DFT results

When gaseous WF6(PMe3) (name: hexafluoro(trimethylphosphine)tungsten) is calculated with ωB97M-V//ωB97X-D3(BJ), the P 3p contribution to the hole orbital after ionisation without geometry relaxation is 39 %, the F 2p contribution to the hole orbital after ionisation without geometry relaxation is 22 %, the W 5d contribution to the hole orbital after ionisation without geometry relaxation is 12 %, the C 2p contribution to the hole orbital after ionisation without geometry relaxation is 10 %, the H 1s contribution to the hole orbital after ionisation without geometry relaxation is 7 % and the P 3s contribution to the hole orbital after ionisation without geometry relaxation is 5 %.
When the reaction TiCpCl3* → TiCl3* + (Cp)* on Si-terminated C54-TiSi2(111) precovered with 8.8 Cl per nm² (1.36 nm² cell) is calculated with r²SCAN+rVV10//rev-vdW-DF2 (remark: the same calculation in rev-vdW-DF2 missed its lab check on clean surfaces' barriers; the surface itself rearranges; the layer rearranges into a lower form than its reference; counts from the reactant's rearranged layer; the top may be too high, as its layer is in a higher form than the reactant's; the search may have missed a lower arrangement of the layer; may include a further rebuilding of the surface; a lower path may have been missed; only an estimate, as no saddle converged), the activation barrier relative to the adsorbed reactant is 4.10 eV.
We ran HSE06 on r²SCAN geometries on an In atom (bonded to 6 O at 2.09 to 2.47 Å) in non-crystalline In–Ga–Zn oxide with [In]:[Ga]:[Zn] = 4:2:3 (defect-free, quenched sample 3) (remark: such values missed their lab check, which had only other elements; a learned potential made the glass) and found that its ¹¹⁵In quadrupole coupling C_Q (eQV_zz/h) is -248 MHz.
When a bilayer of WSSe (Se-W-S from the bottom) on MoSSe (S-Mo-Se from the bottom) in AbA BaB stacking (sites lettered from the bottom, anions in capitals, strained to a common lattice) is calculated with HSE06 on r²SCAN+rVV10 geometries (remark: not checked against measurements), the VB edge position at Γ relative to E$_{vac}$ on the upper side is -6.114 eV, the share of the VBM partial charge density in layer 1 from the bottom is 30 %, the share of the VBM partial charge density in layer 2 from the bottom is 70 %, the E$_C$(K) − E$_{vac}$,top is -4.352 eV, the fraction of the CBM state localized on layer 1 from the bottom is 100 % and the fraction of the CBM state localized on layer 2 from the bottom is 0.00 %.
We ran HSE06 on interstitial H paired with Al replacing Si in alpha-quartz SiO$_2$ (charge +1, spin 1/2, about C1 symmetry, nucleus: O with 1 Si at 1.67 Å and 1 Al at 1.76 Å, with the most spin) (remark: HSE06, which gave the structure, may spread the hole too far) and found that its p-projected spin magnetization within the atom's PAW sphere is 0.491 electrons.
We ran r²SCAN on an O atom (bonded to 1 Ga and 2 Zn; 3.51 Å from the defect) at an O vacancy holding one H (charge +1; as H on metal; the missing O was bonded to 1 Ga and 2 Zn; nearest metals Ga at 1.8 Å, Zn at 2.1 Å, Zn at 2.8 Å, In at 3.1 Å and Ga at 3.7 Å) in low-density amorphous InGaZnO$_4$ (4.75 g/cm³) (remark: not checked against measurements; a learned potential made the glass; without the cell's charged background, about 0.2 eV higher per unit of positive charge; with the core hole its sign may differ) and found that its initial-state O 1s core-level shift (CLS) from the mean O binding energy in the defect-free film is -0.18 eV and its ΔE$_B$(O 1s, initial state) with respect to the same site in the defect-free cell is 0.23 eV.
We ran rev-vdW-DF2//PBE0-D3(BJ) on the gas-phase reaction SiBr(CH3)3 → Si(CH2)(CH3)2 + HBr (remark: the same calculation in ωB97M-V missed its lab check on main-group barriers; the saddle lies below the separated products) and found that its ΔH‡_298 (single step) is 264.0 kJ/mol.
When a top In atom (originally bonded to 5 O) carrying 3 OiPr (the surface has 3 H on its O atoms) on bare bixbyite In$_2$O$_3$(111) surface (1.78 nm² cell) is calculated with r²SCAN+rVV10 (remark: a state may be metastable), the q$_{Bader}$(In) is 1.91 e, the total ligand charge from Bader analysis is -1.93 e, the outward relaxation of the In atom is 1.11 Å, the shortest bond distance from the In atom to the surface is 2.10 Å and the N$_b$(In–surface), remaining is 2.
When the ligand transfer F* + Si(CH3)4 → CH3* + SiF(CH3)3, which hands CH3 to a top Al atom (originally bonded to 5 F) on α-AlF3(11-20) (1.39 nm² cell) is calculated with rev-vdW-DF2//r²SCAN+rVV10 (remark: r2SCAN+rVV10 missed its lab check on barriers), the forward activation barrier starting from the adsorbed reactant is 1.07 eV, the apparent activation barrier relative to the separated reactants is 0.56 eV, the barrier for the reverse step, starting from the adsorbed products is 1.05 eV and the overall barrier height with desorption, max(E$_j$ − E$_i$) for state j after state i is 1.07 eV.
When C replacing O in α-Al$_2$O$_3$ (R-3c, rhombohedral) (charge +1, spin 1/2, about C1 symmetry) is calculated with HSE06 (remark: this charge is never the stable one), the total net spin on aluminum atoms is 0.10 electrons, the total net spin on carbon atoms is 0.68 electrons and the total net spin on oxygen atoms is 0.21 electrons.
When Ni on Si's site in diamond cubic Si (Fd-3m) (net spin 0 μB at charge 0 and 1 μB at charge -1) is calculated with DD-r²SCAN (remark: the spin is unsure; such values missed their lab check), the energy released on relaxing charge state 0 from the equilibrium geometry of charge state -1 to its own is 0.12 eV, the electron–phonon coupling strength (Huang–Rhys factor) in charge state 0, from the geometry of charge state -1 is 6.9, the effective phonon frequency ħΩ for charge state 0 in the 0/-1 configuration coordinate diagram is 18 meV, the energy released on relaxing charge state -1 from the equilibrium geometry of charge state 0 to its own is 0.16 eV, the electron–phonon coupling strength (Huang–Rhys factor) in charge state -1, from the geometry of charge state 0 is 10 and the effective phonon frequency ħΩ for charge state -1 in the 0/-1 configuration coordinate diagram is 15 meV.
We ran ωB97M-V//ωB97X-D3(BJ) on the gas-phase ion-pair formation e⁻ + CHCl2I → CCl2I⁺ + H⁻ + e⁻ (remark: not checked against measurements) and found that its thermochemical threshold at 0 K is 10.93 eV.
We ran r²SCAN on a freestanding 1.84-nm-thick (111)-oriented thin film of CoSi$_2$ (Fm-3m, cubic) (18 atomic layers, both faces Si-terminated and cut 0.77 Å above the next Co layer, with 8.2 H atoms/nm² adsorbed in an ordered layer on the top face) and found that its Fermi-level DOS normalized per conductor atom is 0.371 states/(eV atom).
When the aqueous equilibrium [In(H2O)6]³⁺ + C6H15NO3 ⇌ [In(C6H15NO3)(H2O)3]³⁺ + 3 H2O (ligand, in any protonation state: triethanolamine) is calculated with PBE0-D3(BJ)/SMD//B3LYP-D4 with 12 explicit outer waters (remark: the same calculation in ωB97M-V/SMD missed its lab check; the method's mean absolute error on like measurements is 2.2 log units), the common logarithm of the equilibrium binding constant at 25 °C is 5.5.
We ran HSE06 on a Ga monovacancy in beta-Ga$_2$O$_3$ (C2/m, monoclinic) (charge -2, spin 1/2, on the Ga site with 4 O at a mean 1.84 Å, about Cs symmetry, nucleus: Ga with 6 O at 1.87 to 2.21 Å, part of the defect, 6.55 Å from the atom with the most spin) (remark: the state is in doubt; the isotropic part lacks core polarization) and found that its smallest-magnitude principal value of the ⁶⁹Ga hyperfine tensor is -0.43 MHz, its intermediate-magnitude principal value of the ⁶⁹Ga hyperfine tensor is -0.63 MHz and its ⁶⁹Ga A-tensor eigenvalue of largest magnitude is -0.68 MHz.
When Al(Me-amd) adsorbed on Al/Rh-terminated RhAl(110) (Me-amd: N,N'-dimethylacetamidinate) is calculated with rev-vdW-DF2 (remark: this method missed its lab check), the ΔE$_{form}$ (ref. Al(s), CH$_4$(g), NH$_3$(g), H$_2$(g)) is 1.61 eV.
When the gas-phase dissociative ionization e⁻ + Rh(acac)(CO) → Rh(CO) + acac⁺ (rearranged) + 2 e⁻ (acac: acetylacetonato) is calculated with PBE0-D3(BJ)//ωB97X-D3(BJ) (remark: not checked against measurements), the thermochemical threshold at 0 K is 11.79 eV.
When polar orthorhombic (Pca21) HfO$_2$ with In on 12.5% of the cation sites and Nb on 12.5% of the cation sites (stress-free, one quasi-random Hf24In4Nb4O64 cell, single domain, axis 1 the long one and 3 along the polarization as counted from fluorite) is calculated with LDA (remark: not checked against measurements), the stiffness tensor element c$_{44}$ is 89 GPa, the stiffness tensor element c$_{55}$ is 90 GPa and the stiffness tensor element c$_{66}$ is 130 GPa.
When Nb on Hf's site in monoclinic HfO2 (P21/c) (net spin 1 μB at charge 0 and 2 μB at charge -1) is calculated with r²SCAN (remark: such barriers missed their lab check, and real ones can be far lower), the Marcus barrier for electron capture in charge state 0 is 0.00 eV.
We ran LAK on r²SCAN geometries on an O atom (bonded to 1 Ga and 2 Zn; to 2 Ga and 1 Zn without the defect; 3.68 Å from the defect) at interstitial H (charge +1; as a hydroxyl; nearest metals Ga at 2.4 Å, Zn at 2.4 Å, Zn at 2.6 Å, Ga at 3.2 Å and Zn at 3.4 Å) in non-crystalline In–Ga–Zn oxide with [In]:[Ga]:[Zn] = 1:3:6 (remark: such values missed their lab check; a learned potential made the glass) and found that its oxygen-17 quadrupolar coupling C_Q is -2.76 MHz.
When LuRu3B2 (P6/mmm) is calculated with RPBE (remark: not checked against measurements; the phonons aren't converged; the lattice has imaginary phonons at 295 K in one or more functionals), the product of bulk resistivity and electron mean free path for current along a, with constant mean free path is 13.9 ×10⁻¹⁶ Ω m², the ρ₀λ product along c (constant mean free path approximation) is 8.57 ×10⁻¹⁶ Ω m² and the orientation-averaged ρ₀λ figure of merit in the constant-mean-free-path approximation is 11.5 ×10⁻¹⁶ Ω m².
When a Ga atom (bonded to 4 O; to 5 O without the defect; 2.24 Å from the defect) at an O vacancy holding one H (charge +1; as H on metal; the missing O was bonded to 3 Ga and 1 Zn; nearest metals Ga at 1.8 Å, Ga at 2.2 Å, Ga at 2.3 Å, Zn at 2.3 Å and Ga at 2.9 Å) in non-crystalline In–Ga–Zn oxide with [In]:[Ga]:[Zn] = 1:3:2 is calculated with LAK on r²SCAN geometries (remark: such values missed their lab check; a learned potential made the glass), the ⁷¹Ga quadrupolar coupling constant C_Q is -19.3 MHz.
We ran r²SCAN on Ni substituting for Al at the metastable form of the coincidence interface of NiAl(110) with N-terminated wurtzite AlN(000-1) (one antisite atom per 0.93 nm², matched at 8:11 surface cells, rotated by 12.4°, AlN strained by 3.7% and -2.7%) (remark: not checked against measurements; an idealized interface, with no sites tried inside the AlN; the clean interface may be only metastable) and found that its impurity segregation energy at the most favourable site with respect to a substitutional lattice site in bulk NiAl (negative = exothermic) is -0.55 eV.
We ran r²SCAN+rVV10 on H$_2$S adsorbed on the clean IrO$_2$(110) surface (coverage 0.83 per nm², intact) (remark: the thin slab distorts; at best metastable, as a reacted form is lower in r2SCAN+rVV10) and found that its substrate deformation energy E$_{def}$,sub is 0.17 eV, its E$_{def}$(adsorbate) is 0.01 eV, its ΔE$_{int}$ of the deformed adsorbate and slab is -2.34 eV, its adsorption energy contribution from nonlocal vdW correlation is -0.24 eV, its change in zero-point energy upon adsorption is 0.11 eV and its highest harmonic wavenumber of the adsorbate is 2598 cm^-1.
When a single W adatom at a square-microfacet (A-type) step on the Ru(0001) surface is calculated with transition-state theory on PBEsol (remark: the same calculation in r2SCAN+rVV10 missed its lab check on barriers; the adatom is metastable, as it's lower once it enters or rearranges the surface), the intralayer hop rate per path on the terrace, 25 °C is 82 s⁻¹, the intralayer hop rate per path on the terrace, 100 °C is 10000 s⁻¹, the intralayer hop rate per path on the terrace, 250 °C is 2.6e+06 s⁻¹ and the intralayer hop rate per path on the terrace, 400 °C is 5.5e+07 s⁻¹.
When Y replacing Ti in tetragonal TiSrO$_3$ (I4/mcm, tetragonal) (charge -1, atom: O with 1 Ti at 1.85 Å, 1 Y at 2.14 Å and 4 Sr at 2.55 to 3.13 Å, 2.1 Å from the defect) is calculated with PBEsol ΔSCF on r²SCAN geometries (remark: such values missed their lab check), the O 1s binding energy shift with respect to the corresponding site in the pristine bulk is -0.05 eV and the O 1s core-level binding energy shift relative to the average over O sites in the perfect crystal is -0.04 eV.
We ran PBE0-D3(BJ)//ωB97X-D3(BJ) on the gas-phase dissociative electron attachment e⁻ + Sn(NHMe)4 → Sn(NHMe)3⁻ + NHMe (remark: not checked against measurements) and found that its thermochemical threshold at 0 K is 0.66 eV.
When a N self-interstitial in BN (F-43m, cubic) (charge 0, spin 1/2, about D2 symmetry) is calculated with r²SCAN on HSE06 geometries, the total net spin on boron atoms is 0.10 electrons and the total net spin on nitrogen atoms is 0.90 electrons.
We ran r²SCAN+rVV10 on wurtzite AlN alloyed with Sc at 8.33% of the cation sites ((0001) film at 0% biaxial strain, one quasi-random Al44Sc4N48 cell) (remark: this method missed its lab check) and found that its k$_t$^2 is 9.5 %.
We ran ωB97X-D3(BJ) on gaseous GaMe2(NCO) (name: (isocyanato)dimethylgallium) and found that its Ga Hirshfeld charge is 0.61 e, its sum of Hirshfeld atomic charges within each CH3 ligand is -0.13 e and its Hirshfeld charge on the isocyanato ligand is -0.35 e.
When the gas-phase reaction TaCl5(py) → TaCl5 + pyridine (py: pyridine) is calculated with ωB97M-V//PBE0-D3(BJ) (remark: not checked against measurements), the bond dissociation energy at 298 K (as an enthalpy) is 121.9 kJ/mol, the Gibbs free energy of reaction at 298 K and 1 bar is 71 kJ/mol, the Gibbs free energy of reaction at 500 K and 1 bar is 35 kJ/mol and the Gibbs free energy of reaction at 700 K and 1 bar is -1 kJ/mol.
We ran optB88-vdW//rev-vdW-DF2 on the elementary step AlH(CH$_3$)$_2$Br* + * → AlH(CH$_3$)Br* + CH$_3$* on Al-terminated Al$_3$Ta(110) (remark: this method puts whole depositions too far uphill) and found that its reaction energy at infinite separation of the adsorbed species is -0.26 eV.